Calculated properties

* tetragonal TeO₂(101) grown on rhombohedral AlF₃(101̄1), coincidence cell 2: r²SCAN+rVV10 work of separation (WoS) 0.894 J/m2, minimum interfacial distance 1.83 Å, interface dipole barrier -3.45 eV
* F-43m SiC(110) on Pnnm RuP2(010), fit 4: r²SCAN+rVV10 work of separation (WoS) 2.27 J/m2, minimum interfacial distance 1.77 Å, interface dipole barrier 0.00510 eV
* orthorhombic LiB₃O₅(210) grown on hexagonal ZnO(112̄0): r²SCAN+rVV10 work of separation (WoS) 1.06 J/m2, minimum interfacial distance 1.40 Å, interface dipole barrier 0.431 eV
* cubic LaB₆(111) grown on hexagonal MgMoN₂(101̄0), coincidence cell 2: r²SCAN+rVV10 (remark: this method failed a lab check: work of separation) work of separation (WoS) 1.52 J/m2
* hexagonal MoS₂(0001) grown on rhombohedral Al₄C₃(0001): r²SCAN+rVV10 work of separation (WoS) 0.781 J/m2, minimum interfacial distance 2.58 Å, interface dipole barrier 1.06 eV
* P4/mcc NbTe4(100) on F-43m GaN(110): r²SCAN+rVV10 (remark: this method failed a lab check: work of separation) work of separation (WoS) 0.549 J/m2
* hexagonal MoN(101̄0) grown on tetragonal Ba₂SnO₄(001): r²SCAN+rVV10 (remark: this method failed a lab check: work of separation) work of separation (WoS) 0.832 J/m2
* cubic LiCl(100) grown on cubic MgS(100): r²SCAN+rVV10 work of separation (WoS) 0.831 J/m2, minimum interfacial distance 2.51 Å, interface dipole barrier -0.615 eV
* cubic Pt(100) grown on cubic PdCu₃(100): r²SCAN+rVV10 work of separation (WoS) 4.26 J/m2, minimum interfacial distance 2.47 Å, contact potential difference Φ(film) − Φ(substrate) 1.20 eV
* Fm-3m Ag(111) on Immm LiC(101): r²SCAN+rVV10 (remark: this method failed a lab check: work of separation) work of separation (WoS) 0.471 J/m2
* TiO₂(100) (P4₂/mnm) grown on orthorhombic FeSe₂(001): r²SCAN+rVV10 work of separation (WoS) 0.375 J/m2, minimum interfacial distance 2.10 Å, interface dipole barrier 0.531 eV
* tetragonal CsAgO(110) grown on tetragonal SnO₂(100): r²SCAN+rVV10 work of separation (WoS) 0.484 J/m2, minimum interfacial distance 3.09 Å, interface dipole barrier -3.04 eV
* Fdd2 Sr3As4(110) on Cmcm SnSe(010): r²SCAN+rVV10 work of separation (WoS) 0.584 J/m2, minimum interfacial distance 2.75 Å, interface dipole barrier -0.740 eV
* cubic Ta(110) grown on cubic AlAs(110): r²SCAN+rVV10 (remark: this method failed a lab check: work of separation) work of separation (WoS) 2.64 J/m2
* cubic Al(111) grown on cubic ErNiSb(110), coincidence cell 2: r²SCAN+rVV10 (remark: this method failed a lab check: work of separation) work of separation (WoS) 1.86 J/m2
* CuZn(110) on Sc2O3(110) (bixbyite structure): r²SCAN+rVV10 (remark: this method failed a lab check: a work of adhesion's change between two substrates) interfacial cleavage energy 0.960 J/m2, work of adhesion (capped at twice the metal surface energy) 0.957 J/m2, contact angle θ 114 °
* cubic Ag(110) grown on orthorhombic Ag₂BaSnS₄(001), coincidence cell 2: r²SCAN+rVV10 (remark: this method failed a lab check: work of separation) work of separation (WoS) 0.872 J/m2
* cubic ZrRh₃(111) grown on trigonal SrSb₂O₆(112̄0): r²SCAN+rVV10 (remark: this method failed a lab check: work of separation) work of separation (WoS) 3.04 J/m2
* orthorhombic Ni₂Ge(001) grown on cubic BP(110): r²SCAN+rVV10 (remark: this method failed a lab check: work of separation) work of separation (WoS) 2.83 J/m2
* rhombohedral CaCN₂(112̄0) grown on hexagonal MoTe₂(0001): r²SCAN+rVV10 work of separation (WoS) 0.364 J/m2, minimum interfacial distance 3.23 Å, interface dipole barrier -0.202 eV
* TiN(001) on Al2O3(01−12) (corundum structure): r²SCAN+rVV10 (remark: this method failed a lab check: a work of adhesion's change between two substrates) interfacial cleavage energy 0.950 J/m2, work of adhesion (capped at twice the metal surface energy) 0.955 J/m2, contact angle θ 118 °
* tetragonal ZrO₂(101) grown on trigonal PtS₂(0001): r²SCAN+rVV10 work of separation (WoS) 0.633 J/m2, minimum interfacial distance 2.87 Å, interface dipole barrier 0.470 eV
* orthorhombic BaPdS₂(010) grown on trigonal Hf₂N₂S(011̄1): r²SCAN+rVV10 work of separation (WoS) 0.593 J/m2, minimum interfacial distance 2.61 Å, interface dipole barrier -1.15 eV
* R-3m BaSiF6(11-20) on R-3m BaGeF6(11-20): r²SCAN+rVV10 work of separation (WoS) 0.881 J/m2, minimum interfacial distance 2.74 Å, interface dipole barrier -0.157 eV